Simulation summary

r2SCAN run on Cu4SbP10 (space group R3m) finished: shear modulus = 52.9 GPa, elastic modulus = 131 GPa, Poisson's ratio ν = 0.24, crystal density = 4.21 g/cm³, modulus of hydrostatic compression = 81.8 GPa, A_U = 0.61
r2SCAN run on Mg2ZnIn (space group P4/mmm, tetragonal) finished: elastic stiffness constant C11 = 68.3 GPa, elastic stiffness constant C12 = 31.9 GPa, elastic stiffness constant C13 = 50.7 GPa, elastic stiffness constant C33 = 51.4 GPa, elastic stiffness constant C44 = 15.8 GPa, elastic stiffness constant C66 = 35.8 GPa
r2SCAN run on NaAgSiF6 (space group P312, trigonal) finished: sodium electric field gradient (V_zz) = 0.27 ×10²¹ V/m², EFG asymmetry (Na) = 0.00, magnitude of C_Q(Na) = 0.671 MHz, highest-frequency Na NQR line = 0.336 MHz, silver electric field gradient (V_zz) = 7.35 ×10²¹ V/m², EFG asymmetry (Ag) = 0.00
r2SCAN run on ScZr2Co9 (space group R-3m) finished: log-log slope of magnetic moment versus volume = 1.25, modulus of hydrostatic compression = 158 GPa
r2SCAN+rVV10 run on Sr5Sn2Te2 (space group Cmce, orthorhombic) finished: tin electric field gradient (V_zz) = 22.8 ×10²¹ V/m², EFG asymmetry (Sn) = 0.13, tellurium electric field gradient (V_zz) = -2.41 ×10²¹ V/m², EFG asymmetry (Te) = 0.24
r2SCAN run on Au5InSb2 (space group P2_1/m, monoclinic) finished: gold 5d density of states at the Fermi energy per eV per gold atom = 0.084, indium 5s density of states at the Fermi energy per eV per indium atom = 0.11, indium 5p density of states at the Fermi energy per eV per indium atom = 0.25, antimony 5s density of states at the Fermi energy per eV per antimony atom = 0.038, antimony 5p density of states at the Fermi energy per eV per antimony atom = 0.45
r2SCAN run on LiCm(CN2)2 (space group P2_1/m, monoclinic) finished: Cm 6d orbital occupancy per atom = 1.3, centre of the filled Cm 6d band with respect to the valence band maximum = -4.05 eV, Cm 5f orbital occupancy per atom = 7.1, centre of the filled Cm 5f band with respect to the valence band maximum = -1.65 eV, number of electrons in occupied 2p states per C atom = 1.9, centre of gravity of the occupied C 2p states with respect to the top of the valence band = -4.93 eV
r2SCAN + SOC run on Ti2FeCoPt2Al2 (space group P-4m2, tetragonal) finished: MAE per unit volume = 0.94 MJ/m³, MAE = 0.33 meV per magnetic atom
r2SCAN run on ScRu6As4 (space group P-6m2, hexagonal) finished: average volume per atom = 15.0 Å³ per atom
r2SCAN+U run on Ni2Mn3W(PO4)6 (space group P1, triclinic) finished: m_e* = 2.30 m0
r2SCAN+rVV10 run on RbCuI2Br6 (space group P-1, triclinic) finished: energy above hull (E_hull) = 78 meV atom⁻¹, cohesive energy = 2.18 eV/atom, crystal density = 4.24 g/cm³, ΔE_f with SOC = -0.507 eV/atom
r2SCAN run on Rh2SnGe (space group Pmmn, orthorhombic) finished: electronic density of states N(E_F) with SO coupling = 0.29 per eV per atom
r2SCAN run on Ag2Se (space group Cmcm, orthorhombic) finished: average QTAIM atomic volume of Ag = 21.6 Å^3, average QTAIM atomic volume of Se = 25.5 Å^3
r2SCAN+rVV10 shifted to the HSE06 gap run on CsTe4 (space group P2_1/c, monoclinic) finished: long-wavelength refractive index = 3.63, electronic contribution to the dielectric constant = 13.1, index of refraction at 589 nm = 4.08, Δn (long-wavelength limit) = 1.189, optical birefringence at 589 nm = 2.008, direct absorption onset at α = 1 μm⁻¹ = 1.09 eV
r2SCAN run on Mn4P6N12S (space group I-43m, cubic) finished: nitrogen electric field gradient (V_zz) = 5.40 ×10²¹ V/m², EFG asymmetry (N) = 0.80, magnitude of C_Q(N) = 2.67 MHz, highest-frequency N NQR line = 2.54 MHz, sulfur electric field gradient (V_zz) = 0.157 ×10²¹ V/m², EFG asymmetry (S) = 0.00
r2SCAN run on Y3In5S12 (space group P2_1/m, monoclinic) finished: number of electrons in occupied 4d states per Y atom = 1.7, number of electrons in occupied 5s states per In atom = 0.9, centre of gravity of the occupied In 5s states with respect to the top of the valence band = -6.09 eV, number of electrons in occupied 5p states per In atom = 1.5, number of electrons in occupied 3p states per S atom = 4.7, centre of gravity of the occupied S 3p states with respect to the top of the valence band = -2.12 eV